NaNiSiO₄ [P2₁2₁2₁, no. 19] by DFT-r2SCAN => net spin moment 0.0 μB per atom
Hg₂BiBr [R3̄m, no. 166] by DFT-r2SCAN => ΔH_f -0.1 eV atom⁻¹
LaCuS₂ [P2₁/c, no. 14], +2% uniaxial strain along [010] by DFT-PBEsol => effective mass of electrons 0.45 m0
InAlN₂ [P3m1, no. 156], at 1.5 GPa by DFT-PBE => unit-cell parameter a 3.325 Å, lattice parameter c 5.480 Å, mass density 5.376 g/cm^3, mean nearest-neighbor separation 1.963 Å, minimum first-shell distance around Al 1.875 Å, largest Al–ligand distance in the first coordination shell 1.996 Å
cubic CdS [F4̄3m, no. 216], +0.75% biaxial strain in the (111) plane by r2SCAN+D3(BJ)-ATM => mean high-frequency relative permittivity 5.489, isotropically averaged refractive index n(λ → ∞) 2.343; vs experiment: unstrained CdS (hawleyite, F-43m): refractive index 2.5 (at 589 nm); unstrained CdS (zincblende, F-43m): electronic permittivity 5.27
NaLaTi2O6 [I-42m] by rev-vdW-DF2 => computed E_g 2.1 eV
La₂Co₃Cu₃ [Pmmm, no. 47] by PET-OMat-S (machine-learned potential) (remark: without LO-TO splitting) => highest-frequency Γ mode without LO–TO splitting 197 cm^-1
Si3C2Ge [Imm2] by DFT-PBEsol => density of states within about 0.2 eV of the Fermi energy 0.130 states/eV per atom
B2 RuAl [Pm3̄m, no. 221] by DFT-PBE => density of states within about 0.2 eV of the Fermi energy 0.805 states/eV per atom, average Fermi velocity 5.485 10⁵ m/s
Al6AsP2Sb3 [Cm], -1.6% uniaxial strain along [001] by PET-OMAD-S (machine-learned potential) => energy relative to the unstrained structure 1.646 meV per atom, σ_uniaxial (tensile > 0) -1.329 GPa
HfHg₂ [Fd3̄m, no. 227] by PET-OMat-S (machine-learned potential) => atomic volume 22 A^3/atom
Sr₂ZnBi₂ [Ibam, no. 72], +2.4% uniaxial strain along [001] by DFT-PBE => energy relative to the unstrained structure 2.551 meV per atom, σ_uniaxial (tensile > 0) 0.994 GPa
cubic double perovskite ScPb₂TaO₆ by DFT-PBE => computed direct band gap 2.633 eV
CdZnS₂ [I4̄2d, no. 122] by DFT-PBE => c33 77.33 GPa, c44 34.11 GPa, Poisson's ratio (Voigt–Reuss–Hill average) 0.326, polycrystalline P-wave velocity 4.612 km/s, speed of sound (shear waves, polycrystal) 2.343 km/s, Debye temperature from elastic constants 275.2 K
Na4RuIrO6 [C2], +1.5% uniaxial strain along [100] by DFT-PBEsol => net spin moment 0.2 μB per atom
SbBN2 [C2/m], -1.2% biaxial strain in the (100) plane by rVV10 => unit-cell parameter a 16.19 Å, unit-cell parameter b 2.820 Å, lattice parameter c 4.939 Å, mass density 4.800 g/cm^3, mean nearest-neighbor separation 1.618 Å, minimum first-shell distance around Sb 2.023 Å